HSE06 hybrid DFT gives Cu2SnS2Te (Imm2) a calculated density of 5.264 g cm⁻³, a ⟨d_NN⟩ of 2.403 angstrom, a length of lattice vector a of 4.075 angstrom, a b lattice parameter of 11.90 angstrom, a length of lattice vector c of 5.693 angstrom and a mean Cu-site bond distance (CN = 4) of 2.428 angstrom.
r2SCAN meta-GGA gives BaAl2V2O8 (P-3) a calculated density of 3.350 g cm⁻³, a ⟨d_NN⟩ of 1.826 angstrom, a length of lattice vector a of 5.509 angstrom, a length of lattice vector c of 7.944 angstrom and a mean V-site bond distance (CN = 4) of 1.787 angstrom.
r2SCAN meta-GGA gives LaNiNb2O7Cl (P4/mmm) a calculated density of 5.004 g cm⁻³, a ⟨d_NN⟩ of 2.048 angstrom, a length of lattice vector a of 3.851 angstrom, a length of lattice vector c of 11.88 angstrom and a mean Ni-site bond distance (CN = 2) of 1.866 angstrom.
rev-vdW-DF2 predicts that SnReSe4 (P2/m) has a calculated density of 7.404 g cm⁻³, a ⟨d_NN⟩ of 2.556 angstrom, a length of lattice vector a of 5.575 angstrom, a b lattice parameter of 3.622 angstrom, a length of lattice vector c of 6.903 angstrom and a conventional unit cell angle β of 92.96 degrees.
DFT (PBEsol) predicts that TaNiSi3 (P2/m) has a calculated density of 7.671 g cm⁻³, a ⟨d_NN⟩ of 2.255 angstrom, a length of lattice vector a of 3.867 angstrom, a b lattice parameter of 3.620 angstrom, a length of lattice vector c of 10.20 angstrom and a conventional unit cell angle β of 100.7 degrees.
HSE06 hybrid DFT predicts that Sr3In2O5Te (P4/mmm) has a calculated density of 5.823 g cm⁻³, a ⟨d_NN⟩ of 2.385 angstrom, a length of lattice vector a of 4.188 angstrom, a length of lattice vector c of 11.38 angstrom and a mean In-site bond distance (CN = 5) of 2.101 angstrom.
DFT (PBEsol) predicts that Ti2W2C3 (R3m) has a calculated density of 10.68 g cm⁻³, a ⟨d_NN⟩ of 2.113 angstrom, a length of lattice vector a of 3.022 angstrom, a length of lattice vector c of 29.47 angstrom and a mean distance between the W site and its first-shell neighbors of 2.131 angstrom.
r2SCAN meta-GGA predicts that Hg4SnSe2Te3 (R3m) has a calculated density of 8.955 g cm⁻³, a ⟨d_NN⟩ of 2.941 angstrom, a length of lattice vector a of 4.248 angstrom, a length of lattice vector c of 52.04 angstrom and a mean Hg-site bond distance (CN = 6) of 2.996 angstrom.
r2SCAN meta-GGA gives Au3Ni4 (C2/m) a calculated density of 14.36 g cm⁻³, a ⟨d_NN⟩ of 2.525 angstrom, a length of lattice vector a of 8.187 angstrom, a b lattice parameter of 3.888 angstrom, a length of lattice vector c of 6.129 angstrom and a conventional unit cell angle β of 101.8 degrees.
rev-vdW-DF2 gives InSH (Pm) a calculated density of 3.593 g cm⁻³, a ⟨d_NN⟩ of 1.944 angstrom, a length of lattice vector a of 3.879 angstrom, a length of lattice vector c of 3.880 angstrom, a conventional unit cell angle β of 119.9 degrees and a mean In-site bond distance (CN = 4) of 2.605 angstrom.
r2SCAN meta-GGA gives BaRhO6Cl (P312) (remark: doubtful: two programs disagree under PBEsol) a calculated density of 5.011 g cm⁻³, a ⟨d_NN⟩ of 1.881 angstrom, a length of lattice vector a of 4.971 angstrom and a mean Cl-site bond distance (CN = 6) of 1.759 angstrom.
r2SCAN meta-GGA predicts that VWO5 (Cm) has a calculated density of 5.791 g cm⁻³, a ⟨d_NN⟩ of 1.783 angstrom, a length of lattice vector a of 12.09 angstrom, a b lattice parameter of 3.798 angstrom, a length of lattice vector c of 3.934 angstrom and a conventional unit cell angle β of 90.56 degrees.